r2SCAN meta-GGA gives FeIrPd intermetallic [P4/nmm] a DOS at the Fermi level of 0.75 per eV per atom. r2SCAN meta-GGA predicts that MoMn2PtN (molybdenum manganese platinum nitride) [P4/mmm] has a DOS at the Fermi level of 0.71 per eV per atom. r2SCAN meta-GGA gives DyZnGa intermetallic [P63/mmc] a DOS at the Fermi level of 0.38 per eV per atom. r2SCAN+U predicts that CuPt2RhO6 (copper platinum rhodium oxide) [Cmmm] has a DOS at the Fermi level of 0.36 per eV per atom.